Simulation summary

amorphous form of InGaZnO4, O atom (bonded to 1 In and 2 Ga; 2.50 Å from the defect) at an O vacancy (charge 0; the missing O was bonded to 1 In and 2 Ga; nearest metals Ga at 1.9 Å, In at 2.2 Å, Ga at 3.0 Å, In at 3.0 Å and Zn at 3.5 Å) by r²SCAN (remark: not checked against measurements; a learned potential made the glass; includes a lasting rearrangement of the glass; with the core hole its sign may differ) => initial-state O 1s core-level binding energy shift relative to the O average in the defect-free film 0.01 eV, O 1s BE shift (initial state only, same atom, defective minus pristine) -0.28 eV